First-principles data

According to transition-state theory on r²SCAN+rVV10 (no better than guessing on published processes), the initial uptake of bis(cyclopentadienyl)dimethylhafnium after the inhibitor aniline (100 Pa; a layer with a one-molecule gap in each cell wherever it stays) on W(110) (bare) against a-Si3N4 terminated by NH2 at 4.3 per nm² and NH at 4.3 per nm² (precursor supplied at 10 Pa) (remark: this method missed its lab check on sticking probabilities; first steps on ideal surfaces, not a film's selectivity; one patch of a glass that a learned potential made; the slab has a lower form; this approach missed its lab check on selectivity; uptake on W(110) is rough) has a log10 of the uptake rate on W(110) over that on Si3N4 (150 °C) of 8.1.